1. hydrogen grain-boundary diffusion along the CSL Σ5 (210)[001] symmetric tilt boundary in face-centred cubic rhodium: RPBE (remark: the same calculation in r2SCAN missed its lab check) activation energy including any defect formation (along [001]) 0.29 eV, activation energy including any defect formation (along [1-20]) 0.36 eV, activation energy in the easiest direction minus the bulk's -0.09 eV, activation energy in the easiest direction minus the bulk's, plus the segregation energy -0.47 eV
2. Ge diffusion along the Σ7 (321)[-111] symmetric tilt grain boundary in fcc Al: RPBE (remark: the same calculation in r2SCAN missed its lab check) activation energy including any defect formation (along [-111]) 0.73 eV, activation energy including any defect formation (along [1-45]) 0.73 eV, activation energy in the easiest direction minus the bulk's -0.41 eV, activation energy in the easiest direction minus the bulk's, plus the segregation energy -0.67 eV
3. Cu self-diffusion along the Σ7 (111) twist grain boundary in fcc Cu: DFT (r2SCAN) (remark: this method missed its lab check) activation energy including any defect formation (along [3-2-1]) 1.42 eV, activation energy including any defect formation (along [14-5]) 1.42 eV, activation energy in the easiest direction minus the bulk's -0.54 eV
4. Se diffusion along the Σ5 (210)[001] symmetric tilt grain boundary in fcc Ag: DFT (PBEsol) (remark: the same calculation in r2SCAN missed its lab check; may depend on the cell's width) activation energy including any defect formation (along [001]) 0.62 eV, activation energy including any defect formation (along [1-20]) 0.81 eV, activation energy in the easiest direction minus the bulk's -0.85 eV, activation energy in the easiest direction minus the bulk's, plus the segregation energy -1.35 eV
5. C diffusion along the bcc Mo Σ3[1-10](112) STGB: DFT (r2SCAN) (remark: this method missed its lab check) activation energy including any defect formation (along [1-10]) 2.00 eV, activation energy including any defect formation (along [11-1]) 2.21 eV, activation energy in the easiest direction minus the bulk's 0.68 eV, activation energy in the easiest direction minus the bulk's, plus the segregation energy -0.66 eV
6. Cu self-diffusion along the coincidence interface of Cu(111) with O-terminated α-quartz SiO2(0001), 4:1 lattice match, 0° rotation, strains of 2.8% and 2.8% in SiO2: RPBE (remark: the same calculation in r2SCAN missed its lab check; an idealized interface; may depend on the cell's width) activation energy including any defect formation (along [-101]) 0.98 eV, activation energy including any defect formation (along [1-21]) 0.98 eV, activation energy in the easiest direction minus the bulk's -0.72 eV
7. Ir self-diffusion along the coincidence interface of Ir(111) with N-terminated TiN(111), 16:13 lattice match, 13.9° rotation, strains of 0.8% and 0.8% in TiN: RPBE (remark: the same calculation in r2SCAN missed its lab check; an idealized interface) activation energy including any defect formation (along [-101]) 1.76 eV, activation energy including any defect formation (along [1-21]) 1.76 eV, activation energy in the easiest direction minus the bulk's -2.31 eV
8. Cu diffusion along the (21-31) twin boundary in hcp Ru: DFT (r2SCAN) (remark: this method missed its lab check) activation energy including any defect formation (along [-12-1-3]) 2.44 eV, activation energy including any defect formation (in the plane, perpendicular to [-12-1-3]) 3.05 eV, activation energy in the easiest direction minus the bulk's -2.30 eV, activation energy in the easiest direction minus the bulk's, plus the segregation energy -3.00 eV
9. O diffusion along the coherent interface of Rh(111) with Ru(0001), CSL-type match of 1:1 surface cells, in-plane rotation 0°, Ru strain -0.6% and -0.6%: RPBE (remark: the same calculation in r2SCAN missed its lab check; an idealized interface) activation energy including any defect formation (along [-101]) 1.41 eV, activation energy including any defect formation (along [1-21]) 1.41 eV, activation energy in the easiest direction minus the bulk's 0.08 eV, activation energy in the easiest direction minus the bulk's, plus the segregation energy -0.22 eV
10. copper grain-boundary diffusion along the CSL Σ5 (310)[001] symmetric tilt boundary in face-centred cubic gold: DFT (PBEsol) (remark: the same calculation in r2SCAN missed its lab check) activation energy including any defect formation (along [001]) 0.80 eV